Simulation summary

HSE06 predicts that the (11-20) face of AuCrTe2 (R-3m, rhombohedral) (5.9 Å film) has a net magnetization of 0.75 μB/atom.
r²SCAN+rVV10 predicts that a Mn dopant on a Fe site in K3NaFe2O8 (P-3m1, trigonal) (1 in 4) has a total spin moment m_s of the cell of 7 Bohr magnetons and a highest spin moment of any atom of 1.343 Bohr magnetons.
r2SCAN predicts that neutral antisite Y on the Ir sublattice (5-fold site) in CaBe2Ge2-type YIr2Si2 (30-atom cell, from the pure elements) (remark: doubtful: it includes the strain energy of another functional's geometry) has a formation enthalpy of 3.98 eV.
r2SCAN predicts that the (101) face of Ti5ZnSb2 (I4/mcm, tetragonal) (9.2 Å film) has a calculated E_gap of 0.00 eV.
r²SCAN0 gives a S dopant on an O site (next to 4 La) in La2SnO5 (Pbam, orthorhombic) (1 in 20) a calculated max. energy gap near E_F of 3.974 eV and a calculated ε(lowest unoccupied) − ε(highest occupied) of 3.974 eV.
r²SCAN+rVV10+SOC predicts that the (110) face of HfPd2Cu (P4/mmm, tetragonal) (9.4 Å film) has a work function of 4.46 eV.
WC predicts that a film, in (001) orientation, of Sr2SbBr (about 10 Å thick ({100} on the underlying cubic axes), with As for the outermost Sb) has a VBM depth below vacuum of 3.49 eV.
HSE06 predicts that the (11-20) surface of CaZnAsH (R-3m) (4.1 Å film) has a surface formation energy of 0.59 J/m².
rVV10+SOC predicts that LaRuIrAsP (C2221, orthorhombic) has an atomic volume of 19.3 Å³/atom.
r2SCAN predicts that the (100) face of Ca2MgNi2 (Immm, orthorhombic) (6.2 Å film) has a work function of 3.28 eV.
PBEsol gives CsAcSSe (R3m, rhombohedral) a G_VRH of 15.29 GPa, a Hill Young's modulus E_H of 39.61 GPa, an elastic stiffness constant C11 of 60.10 GPa, an elastic stiffness constant C12 of 23.49 GPa and an elastic stiffness constant C13 of 17.21 GPa.
HSEsol predicts that RuNi4Al5 (P4/m) has an average DOS within approximately ±0.4 eV of the Fermi level of 0.335 states/eV per atom.
r2SCAN gives the (100) face of LaPtAuAl2 (P4/nmm, tetragonal) (8.7 Å film) an average nearest-neighbor distance of 2.650 angstrom, a height difference between the highest and lowest nuclei in the film of 6.928 angstrom and a shortest nearest-neighbor distance of 2.485 angstrom.
PBEsol gives a neutral vacant In site (next to 4 In and 8 Ti) in Ti4AgIn3 (I4/mmm, tetragonal) (32-atom cell) an average DOS within approximately ±0.4 eV of the Fermi level of 1.122 states/eV per atom.
r2SCAN gives a neutral Al vacancy in Mn2Au3Al (P4mm) (24-atom cell) an average DOS within approximately ±0.4 eV of the Fermi level of 0.273 states/eV per atom, a spin polarisation near the Fermi level of 1.15 %, a total spin moment m_s of the cell of 34.57 Bohr magnetons and a highest spin moment of any atom of 4.350 Bohr magnetons.
HSE12s gives HfFePtAl (F-43m, cubic) an average DOS within approximately ±0.4 eV of the Fermi level of 0.699 states/eV per atom, a spin polarisation near the Fermi level of -45.43 % and a highest spin moment of any atom of 2.573 Bohr magnetons.
HSE06 gives a Ga dopant on a Zr site in monoclinic ZrO2 (1 in 8) (remark: doubtful: it includes the strain energy of another functional's geometry) a ΔE_sub of 8.63 eV.
PBEsol gives an I substitutional in Se (Pm-3m, cubic) (1 in 32) an average DOS within approximately ±0.4 eV of the Fermi level of 0.515 states/eV per atom.
r2SCAN predicts that In5GaN2As4 (Cm) has a ΔH_f of -0.08 eV per atom.
MACE-MPA-0 (machine-learned potential) predicts that a neutral vacant Y site (site 2 of 4) in Y4ScSe7 (Cm, monoclinic) (36-atom cell, from the pure elements) has a formation enthalpy of 2.77 eV.
HSE06 gives the (101) face of Mg8Bi (I4/mmm, tetragonal) (12.1 Å film) an average DOS within approximately ±0.2 eV of the Fermi level of 0.416 states/eV per atom.
HSE06 gives neutral antisite As on the Au sublattice in LaAuAs (P3m1, trigonal) (27-atom cell, from the pure elements) (remark: doubtful: it includes the strain energy of another functional's geometry) a formation enthalpy of 0.02 eV.
rVV10 predicts that Zr2Ni2P3 (P-1) has an average DOS within approximately ±0.4 eV of the Fermi level of 0.459 states/eV per atom.
HISS predicts that the (110) surface of CoCu2Al4 (C2/m) (7.9 Å film) (remark: doubtful: it includes the strain energy of another functional's geometry) has a surface formation energy of 1.18 J/m².